With r2SCAN, we obtain for HgCd5S3Te3 (space group Cm) an electron effective mass of 0.09 m_0.
Calculations on AlInCu2S3Se (space group P1) with HSE06 yield a unit cell dimension a of 5.514 Å, a lattice constant b of 5.506 Å, a cell parameter along the c axis of 6.714 Å, a mass per unit volume of 4.440 g/cc, a nearest-neighbor distance averaged over all atoms of 2.324 Å and an average nearest-neighbor distance around Se (CN = 4) of 2.471 Å.
Calculations on Si-site Mg (Mg_Si) in tetragonal silicon disulfide (space group I-42d) (1 in 8) with mTASK yield a net μ_spin per cell of 1.991 Bohr magnetons and a highest spin moment of any atom of 0.235 Bohr magnetons.
With HISS, we obtain for Os2W3Cr3S8 (space group P1) (remark: doubtful: the cell isn't fully relaxed) a theoretical energy gap of 1.2 eV.
Calculations on Au-site Mn (Mn_Au) in AuNa3O2 (space group P42/mnm) (1 in 8) with r2SCAN yield a net μ_spin per cell of 4 Bohr magnetons and a highest spin moment of any atom of 3.462 Bohr magnetons.
Calculations on neutral O at an interstitial site (O_i) in GaZn2Y3 (space group P4/mmm) (24-atom cell) with LDA yield an electronic density of states near the Fermi level (within about 0.4 eV) of 0.714 states/eV per atom.
Calculations on Se-site Cl (Cl_Se) (site 4 of 8) in TiZrHf2Se8 (space group P1) (1 in 16) with optPBE-vdW yield a ΔE_sub of -0.7 eV.
With LDA, we obtain for a two-dimensional crystal of CoMnS2 (space group P-4m2) (1 layer) a theoretical energy gap of 0.0 eV.
Calculations on Sc2AlSi2 (space group P4/mbm) with r2SCAN yield an elastic stiffness c33 of 178.2 GPa, an elastic stiffness c44 of 102.2 GPa, a Poisson's ratio νH in the Hill approximation of 0.203, a longitudinal acoustic velocity (polycrystalline average) of 8.034 km s⁻¹, a polycrystalline transverse sound velocity of 4.903 km s⁻¹ and a Debye temperature from elastic wave velocities of 622.5 K.
With r2SCAN+D3(BJ)-ATM, we obtain for GaInSrO4 (space group Imma) an electron effective mass of 0.30 m_0.
With PBEsol, we obtain for a (100)-oriented Ruddlesden–Popper TiLaNaO4 surface (7.5 Å film) a theoretical energy gap of 3.0 eV.
With HSE06, we obtain for the (10-10) surface of AgAlO2 (space group P63/mmc) (12.5 Å film) a theoretical minimum direct band gap of 3.363 eV.